Computed values

Within harmonic transition-state theory on RPBE//rev-vdW-DF2, the reaction Mo(CH2CHCH2)Cp(CO)2* → MoCp(CO)2* + CH2CHCH2* on Mo(110) precovered with 9.1 CO per nm² (1.75 nm² cell) (remark: the barrier may be far too high, as the path may not begin at the reactant's lowest pose; any barrier to entering the layer is left out; may be too fast, as any rise to the separated fragments isn't counted) is found to have a log10 of the reactive uptake coefficient at 300 °C, excluding site blocking by the layer of -28.2.
a shorted metal-ferroelectric-metal structure of Pca2_1 ZrO2(111) with Ru(0001) as top and bottom electrodes (6 cation planes thick, hcp Ru strained to fit the film, abrupt single-domain model, polarization counted from cubic fluorite, with 1 O added for each outermost cation at its top interface) was studied in LDA on r2SCAN+rVV10 geometries (remark: not checked against measurements; such voltages were far off in lab checks, mostly with the wrong sign), where its built-in potential at zero displacement field (top minus bottom electron barrier) equals 0.45 V.
A Cl–Sr defect pair (Cl_O–Sr_Zr) in monoclinic ZrO2 (charge -2, spin 1/2, on the O site with 3 Zr at a mean 2.09 Å, about C1 symmetry, nucleus: Zr with 7 O at 2.06 to 2.30 Å, 3.09 Å from the atom with the most spin) was studied in PBEsol on HSE06 geometries (remark: not checked against measurements), where its ⁹¹Zr quadrupole coupling constant CQ equals 14.7 MHz.
Within r2SCAN ΔSCF, an O atom (neighbours Ga at 1.86 Å (which has 5 O), Ga at 1.90 Å (5 O), In at 2.27 Å (6 O)) in amorphous In-Ga-Zn-O (In:Ga:Zn = 3:2:1) (defect-free, quenched sample 8) (remark: not checked against measurements; a learned potential made the glass) is found to have an oxygen 1s core-level binding energy minus its mean value in the film without defects of -0.51 eV.
Within LAK on r2SCAN geometries, an O atom (bonded to 1 In, 2 Ga and 1 Zn; 3.35 Å from the defect) at an O vacancy (charge +2; the missing O was bonded to 1 In, 1 Ga and 1 Zn; nearest metals In at 2.1 Å, Ga at 2.1 Å, Zn at 2.4 Å, In at 3.2 Å and Ga at 3.3 Å) in amorphous In-Ga-Zn oxide (In:Ga:Zn = 3:1:1) (remark: such values missed their lab check; a learned potential made the glass; the sign means little, as η is near 1) is found to have a C_Q (e²qQ/h) of ¹⁷O of 1.85 MHz.
A Ga atom (bonded to 4 O; 3.60 Å from the defect) at interstitial H (charge +1; as a hydroxyl; nearest metals Ga at 2.3 Å, In at 2.5 Å, In at 2.5 Å, Ga at 2.6 Å and Ga at 2.8 Å) in amorphous In-Ga-Zn-O (In:Ga:Zn = 1:4:1) was studied in LAK on r2SCAN geometries (remark: such values missed their lab check; a learned potential made the glass), where its ⁷¹Ga quadrupole coupling C_Q (eQV_zz/h) equals 11.8 MHz.
the half-reaction [GeCl2(OH)2(H2O)](aq) + 2 H⁺(aq) + 2 e⁻ ⇌ [GeCl2(H2O)](aq) + 2 H2O was studied in r2SCAN-D4/SMD//B3LYP-D4 with no outer waters (remark: the same calculation in ωB97M-V/SMD missed its lab check; the method's mean absolute error on like measurements is 0.26 V), where its E⁰ vs. standard hydrogen electrode equals -0.09 V.
Within rev-vdW-DF2//r2SCAN+rVV10, the reaction O(surface) + 2 HCl(g) → 2 Cl(surface) + H2O(g) on initially unmodified, bare monoclinic WO3(001) in which 5.5 O per square nanometre have each given way to 2 Cl (1.08 nm² cell) (remark: not checked against measurements; a rebuilt layer, which a real surface needn't reach) is found to have a ΔEr averaged over coverage from 0 to this value of -0.07 eV and a mean energy change of the reaction on going from 3.7 nm⁻² to this coverage of 1.00 eV.
A C–Mg defect pair (C_N–Mg_Si) in beta-Si3N4 (space group P63/m, #176) (charge 0, spin 1/2, on the N site with 3 Si at a mean 1.73 Å, about C1 symmetry, nucleus: Mg with 3 N at 1.90 to 1.92 Å and 1 C at 2.27 Å, part of the defect, 2.27 Å from the atom with the most spin) was studied in r2SCAN on HSE06 geometries, where its e²qQ/h for ²⁵Mg equals 23.7 MHz and its Voronoi atomic spin population ρ equals 0.051 electrons.
Within DFT (r2SCAN), nitrogen vacancy near the Al2SiO5/GaN(0001) interface (0.8 Å into the GaN from interface 2, the N face, (000-1), of GaN against Al2SiO5, total charge +1, reaction: among the atoms of the N vacancy + H2, a step that breaks Ga-H and Si-H and forms Ga-H and Si-H) (remark: one path at one site in one model; a more direct path may be much lower; not checked against measurements) is found to have an Ea,fwd of 0.93 eV and a reverse activation energy of 0.93 eV.
Within PBE0-D3(BJ)/SMD//B3LYP-D4, water attack on the SiN_x model cluster SiF3-N(SiH3)2 in the aqueous phase with rupture of the Si–N bond (6 further explicit waters, in pure water, associative path) (remark: this method missed its lab check; the vibrations don't confirm a saddle) is found to have a ΔG of TS1 for Si-O bond formation at 25 °C with respect to the separate reactants of 38.6 kJ mol⁻¹.
Within DFT (r2SCAN), an O atom (bonded to 1 Ga and 3 Zn; 3.13 Å from the defect) at an O vacancy holding one H (charge +1; as H on metal; the missing O was bonded to 1 Ga and 3 Zn; nearest metals Zn at 1.9 Å, Zn at 1.9 Å, Ga at 2.0 Å, Zn at 2.4 Å and Zn at 3.7 Å) in a-GaZnO (Ga:Zn = 1:1) (remark: such values missed their lab check; a learned potential made the glass) is found to have a C_Q (e²qQ/h) of ¹⁷O of 1.36 MHz and an asymmetry parameter of the nuclear quadrupole interaction of 0.67.
Within transition-state theory on RPBE with PBEsol's prefactor, a single Sb adatom at an A step (with a square microfacet) of Ru(0001) (remark: the same calculation in r2SCAN+rVV10 missed its lab check on barriers) is found to have a single-path rate of adatom descent at the step via the hopping mechanism at 25 °C of 2e+06 s⁻¹, a single-path rate of adatom descent at the step via the hopping mechanism at 100 °C of 3e+07 s⁻¹, a single-path rate of adatom descent at the step via the hopping mechanism at 250 °C of 6.6e+08 s⁻¹ and a single-path rate of adatom descent at the step via the hopping mechanism at 400 °C of 3.7e+09 s⁻¹.
Within RPBE on rescaled r2SCAN geometries, an added fluorine atom in amorphous Ta2N (mean over cells, most stable site half filled in equilibrium with ideal F2 gas) (remark: not checked against measurements; a cell of the glass isn't fully settled; a most stable site has a host atom moved to another place, and a lower one may have been missed; a site's energy may be too low, if the glass itself settled; a learned potential made the glass) is found to have a log₁₀ P (gas pressure P in bar) at 25 °C of -104.2, a log₁₀ P (gas pressure P in bar) at 100 °C of -81.5 and a log₁₀ P (gas pressure P in bar) at 400 °C of -41.5.
Within LC-ωPBE, a dangling bond of N3≡Ga• type near the SiO2 interface with both polar faces of GaN (0.7 Å into the GaN from interface 1, the Ga face, (0001), of GaN against SiO2, total charge 0, reaction: Ga• + H2 → Ga-H + H) (remark: one path at one site in one model; an end point may not be fully relaxed; not checked against measurements) is found to have a ΔE(∞), reactants and products each at infinite separation of 1.04 eV.
An In atom (bonded to 6 O; 2.82 Å from the defect) at interstitial H (charge +1; as a hydroxyl; nearest metals In at 2.7 Å, In at 2.8 Å, Zn at 2.9 Å, Zn at 2.9 Å and Ga at 3.1 Å) in amorphous In-Ga-Zn oxide (In:Ga:Zn = 1:1:2) was studied in HSE06 on r2SCAN geometries (remark: such values missed their lab check, which had only other elements; a learned potential made the glass), where its C_Q (e²qQ/h) of ¹¹⁵In equals 234 MHz.